CdZnSc4O8 [F-43m] was studied in MACE-MPA-0 (machine-learned potential), where its longitudinal acoustic velocity (polycrystalline average) equals 7.005 km s⁻¹, its vt (polycrystal) equals 3.588 km s⁻¹ and its Debye temperature derived from elastic moduli equals 511.9 K.
Within MACE-MPA-0 (machine-learned potential), W3Tc [Pm-3n] is found to have a longitudinal acoustic velocity (polycrystalline average) of 5.355 km s⁻¹, a vt (polycrystal) of 2.518 km s⁻¹ and a Debye temperature derived from elastic moduli of 339.1 K.
tin monoarsenide [Fm-3m] (same cell size and shape as SnSb) was studied in PET-OMat-S (machine-learned potential), where its longitudinal acoustic velocity (polycrystalline average) equals 3.078 km s⁻¹, its vt (polycrystal) equals 2.026 km s⁻¹ and its Debye temperature derived from elastic moduli equals 213.7 K.
Within PET-OMat-S (machine-learned potential), Ni2AlGe [Fm-3m] is found to have a longitudinal acoustic velocity (polycrystalline average) of 5.239 km s⁻¹, a vt (polycrystal) of 2.298 km s⁻¹ and a Debye temperature derived from elastic moduli of 335.2 K.
Within PET-OMat-S (machine-learned potential), dimanganese silicate [Fd-3m] (remark: not the ground state) is found to have a longitudinal acoustic velocity (polycrystalline average) of 7.707 km s⁻¹, a vt (polycrystal) of 4.147 km s⁻¹ and a Debye temperature derived from elastic moduli of 622.4 K. In the lab, Mn2SiO4 (olivine, Pnma) shows a longitudinal speed of sound of 6.988 km/s (single crystal, 298 K, Hill average of single-crystal constants, resonance), a transverse speed of sound of 3.636 km/s (single crystal, 298 K, Hill average of single-crystal constants, resonance) and a Debye temperature of 535.2 K (single crystal, 298 K, from elastic constants, Hill average of single-crystal constants, resonance).
CoMgAl4O8 [F-43m] was studied in rigid-ion Morse (force field), where its longitudinal acoustic velocity (polycrystalline average) equals 8.879 km s⁻¹, its vt (polycrystal) equals 4.500 km s⁻¹ and its Debye temperature derived from elastic moduli equals 712.0 K.
Within PET-MAD-S 1.6 (machine-learned potential), galena (PbS) [Fm-3m] is found to have a longitudinal acoustic velocity (polycrystalline average) of 3.543 km s⁻¹, a vt (polycrystal) of 1.928 km s⁻¹ and a Debye temperature derived from elastic moduli of 214.0 K. Experimentally, it has a longitudinal speed of sound of 3460 m/s, or 3.46 km/s (NaCl type), a transverse speed of sound of 1900 m/s (300 K, ultrasonic pulse-echo) and a Debye temperature of 227 K (200 K, calorimetric).
Mo3Pd [Pm-3m] was studied in EAM (force field), where its longitudinal acoustic velocity (polycrystalline average) equals 4.588 km s⁻¹, its vt (polycrystal) equals 2.045 km s⁻¹ and its Debye temperature derived from elastic moduli equals 266.6 K.